DFT results

RPBE run on LaScGa [P4/nmm], (001) surface finished: RPBE adsorption energy of H = -0.32 eV
RPBE run on rhombohedral Ni3Se8 [R-3, no. 148], (10-11) surface plane finished: RPBE adsorption energy of H = 0.055 eV, ΔE_CO* (RPBE) = -0.24 eV, DFT-RPBE adsorption energy of atomic hydrogen minus that of CO = 0.29 eV